Sc4RhGa12 in #229 was studied in r2SCAN meta-GGA, where its shear modulus G equals 54.0 GPa, its Young modulus equals 137 GPa, its Poisson ratio equals 0.26, its ρ equals 6.47 g/cc, its B equals 96.6 GPa and its universal anisotropy factor AU equals 0.02. Within r2SCAN meta-GGA, BaLaPd4Sn2 in P-6m2 is found to have a shear modulus G of 26.2 GPa, a Young modulus of 69.4 GPa, a Poisson ratio of 0.33, a ρ of 8.05 g/cc, a B of 63.1 GPa and a universal anisotropy factor AU of 0.60. Within r2SCAN meta-GGA, Ca2MgPN in #123 is found to have a shear modulus G of 64.5 GPa, a Young modulus of 151 GPa, a Poisson ratio of 0.17, a ρ of 2.67 g/cc, a B of 76.7 GPa and a universal anisotropy factor AU of 0.12. LaGaOS2 in #29 was studied in r2SCAN meta-GGA, where its shear modulus G equals 36.7 GPa, its Young modulus equals 91.7 GPa, its Poisson ratio equals 0.25, its ρ equals 4.75 g/cc, its B equals 60.3 GPa and its universal anisotropy factor AU equals 0.24. Within r2SCAN meta-GGA, HfNb6Sn6 in #191 is found to have a shear modulus G of 79.5 GPa, a Young modulus of 195 GPa, a Poisson ratio of 0.23, a ρ of 8.83 g/cc, a B of 119 GPa and a universal anisotropy factor AU of 0.07. Within r2SCAN meta-GGA, Ca2TiIr3 in #194 is found to have a shear modulus G of 51.4 GPa, a Young modulus of 138 GPa, a Poisson ratio of 0.34, a ρ of 10.8 g/cc, a B of 147 GPa and a universal anisotropy factor AU of 0.87. Rb2PdH4 in P42/mnm was studied in r2SCAN meta-GGA, where its shear modulus G equals 6.6 GPa, its Young modulus equals 17.1 GPa, its Poisson ratio equals 0.30, its ρ equals 3.17 g/cc, its B equals 14.2 GPa and its universal anisotropy factor AU equals 0.10. Within r2SCAN meta-GGA, TiRhZn6 in #187 is found to have a shear modulus G of 47.7 GPa, a Young modulus of 127 GPa, a Poisson ratio of 0.34, a ρ of 8.08 g/cc, a B of 129 GPa and a universal anisotropy factor AU of 0.73. Sc2Cu2Zn in Immm was studied in r2SCAN meta-GGA, where its shear modulus G equals 31.0 GPa, its Young modulus equals 84.0 GPa, its Poisson ratio equals 0.36, its ρ equals 5.62 g/cc, its B equals 96.6 GPa and its universal anisotropy factor AU equals 1.4. BaC2S2O6F6 in #15 was studied in r2SCAN+rVV10, where its shear modulus G equals 10.4 GPa, its Young modulus equals 25.7 GPa, its Poisson ratio equals 0.24, its ρ equals 3.12 g/cc, its B equals 15.2 GPa and its universal anisotropy factor AU equals 1.2. Within r2SCAN meta-GGA, Mo2Co3Rh3 in #6 is found to have a shear modulus G of 120 GPa, a Young modulus of 309 GPa, a Poisson ratio of 0.29, a ρ of 10.8 g/cc, a B of 249 GPa and a universal anisotropy factor AU of 0.20. BiNiO3 in #2 was studied in r2SCAN+U, where its shear modulus G equals 66.5 GPa, its Young modulus equals 170 GPa, its Poisson ratio equals 0.28, its ρ equals 8.86 g/cc, its B equals 120 GPa and its universal anisotropy factor AU equals 0.43. AlNb3(AsO4)6 in #146 was studied in r2SCAN meta-GGA, where its shear modulus G equals 32.9 GPa, its Young modulus equals 77.2 GPa, its Poisson ratio equals 0.17, its ρ equals 3.72 g/cc, its B equals 38.9 GPa and its universal anisotropy factor AU equals 0.69. Within r2SCAN meta-GGA, HfZrCuIn in #99 is found to have a shear modulus G of 42.4 GPa, a Young modulus of 113 GPa, a Poisson ratio of 0.34, a ρ of 9.69 g/cc, a B of 115 GPa and a universal anisotropy factor AU of 0.52. Within r2SCAN meta-GGA, Ni2In3 in #164 is found to have a shear modulus G of 55.3 GPa, a Young modulus of 142 GPa, a Poisson ratio of 0.28, a ρ of 8.72 g/cc, a B of 109 GPa and a universal anisotropy factor AU of 0.16. In the lab, YAgTe2 (P-421m) shows a density of 6.45 g/cm³ (tetragonal, AgGdTe2 type, X-ray). YAgTe2 in #113 was studied in r2SCAN+rVV10, where its shear modulus G equals 23.0 GPa, its Young modulus equals 59.4 GPa, its Poisson ratio equals 0.29, its ρ equals 6.40 g/cc, its B equals 47.2 GPa and its universal anisotropy factor AU equals 0.76.